Calculated properties

## Sc3Hf2NbN6(010) slab [C2/m, monoclinic], slab thickness = 14.1 Å
r2SCAN results
mean distance to the nearest neighbour: 2.161 Å
distance between the film's outermost nuclei: 12.46 Å
shortest distance between two atoms: 2.038 Å

## Rh3PtAl4 [P4/mmm], (110) surface, 8.3 Å film
r2SCAN results
mean distance to the nearest neighbour: 2.551 Å
distance between the film's outermost nuclei: 6.479 Å
shortest distance between two atoms: 2.470 Å

## Zn2SnGeAs4(100) slab [I-4, tetragonal], slab thickness = 14.4 Å
HSE06 results
mean distance to the nearest neighbour: 2.456 Å
distance between the film's outermost nuclei: 14.64 Å
shortest distance between two atoms: 2.335 Å

## V5Ru6Zn(010) slab [Cmmm, orthorhombic], slab thickness = 6.3 Å
r2SCAN results
mean distance to the nearest neighbour: 2.523 Å
distance between the film's outermost nuclei: 4.343 Å
shortest distance between two atoms: 2.497 Å